Simulation summary

Formula	Space group	Functional	Remark	Electron effective mass [m_e]
orthorhombic N₃ScW	Pmc2₁	rev-vdW-DF2	-	0.58
rhombohedral Cl₆KRb₂Sc	R3̄	PBEsol	doubtful	3.38
BaSrAsI	R3m	PBEsol	-	0.46
tetragonal K₂LiNaS₂	P4̄m2	LDA	-	0.30
monoclinic CaN₆	P2₁/m	r²SCAN	-	1.38
rhombohedral BiCd₂O₆Sb	R3̄	r²SCAN	-	0.76
rhombohedral Li₂RbSb	R3̄m	HSE12	-	0.24
rhombohedral Be₃CdSe₇Zn₃	R3m	PBEsol	-	0.16
PbCd5Se6	R3	PBEsol	-	0.18
AgAuN4Te2	P-1	BEEF-vdW	-	0.85
orthorhombic Be₂Se₄TeZn₃	Imm2	r²SCAN	-	0.19
ScInAl2N4	P-4m2	vdW-DF-cx	-	0.27